Task: estimate the WC result for orthorhombic CoCuAgAl2 in Cmcm.
Answer: density of states within about 0.4 eV of the Fermi energy 0.754 states/eV per atom, spin polarisation of the electronic states near the Fermi level -52.97 % and maximum spin magnetic moment on a single atom 1.650 μB

Task: estimate the DFT-PBEsol result for the (010) surface of Ta3Mo2Rh in Cmmm (6.7 Å film).
Answer: calculated bandgap energy 0.0 eV

Q: What does DFT-PBEsol give for a neutral Ag vacancy in Ba2CoAgN in P4/mmm (30-atom cell, from the pure elements)?
A: The ΔEf is 0.3 eV.

Q: What does DFT-HSE06 give for a 2D form of hexagonal PbAt2 in P63mc (2 layers)?
A: The calculated smallest direct gap is 2.515 eV and the direction-averaged hole mass mh (harmonic mean) is 1.184 m₀.

Task: estimate the DFT-PBEsol result for rhombohedral V3Ru4Zn (11-20) in R-3m (6.3 Å film).
Answer: density of states within about 0.2 eV of the Fermi energy 0.891 states/eV per atom

Task: estimate the DFT (LDA) result for the Mo(Ta) defect in monoclinic ZrTaIr2Si2 in P21/m (1 in 4) (remark: doubtful: it includes the strain energy of another functional's geometry).
Answer: substitutional energy 0.7 eV

Task: estimate the DFT-r2SCAN result for the neutral H(i) defect in tetragonal Ni3Cu4 in I4/mmm (35-atom cell).
Answer: density of states within about 0.4 eV of the Fermi energy 0.752 states/eV per atom, spin polarisation of the electronic states near the Fermi level -36.96 %, net spin magnetic moment per cell 5.868 μB and maximum spin magnetic moment on a single atom 0.674 μB

Task: estimate the DFT (LDA) result for a neutral Zn vacancy in ZrZn3 in Pm-3m (32-atom cell).
Answer: density of states within about 0.4 eV of the Fermi energy 0.621 states/eV per atom

Task: estimate the DFT-r2SCAN result for the (11-20) surface of HgGeS in P3m1 (5.3 Å film).
Answer: specific surface energy 0.3 J/m^2

Q: What does DFT-HSE06 give for a thin (010)-oriented layer of Cs2HOCl (about 9 Å thick (on the ordered crystal's own axes))?
A: The ionization energy is 5.6 eV.

Task: estimate the optB88-vdW result for Bi substituting for Sb in BaLaPd2Sb2 in P-3m1 (1 in 8) (remark: doubtful).
Answer: density of states within about 0.4 eV of the Fermi energy 0.471 states/eV per atom

Q: What does DFT-r2SCAN give for Cr substituting for Fe in PdFeCl4 in I-4 (1 in 4)?
A: The calculated electronic gap between occupied and empty levels is 0.000 eV and the calculated largest energy gap near the Fermi level is 0.346 eV.